| Crystal | Symmetry | Functional | N(E) within ~0.2 eV of E_F [states/eV per atom] |
|---|---|---|---|
| Sc3Pd2Au | P4/mmm | HSE | 0.503 |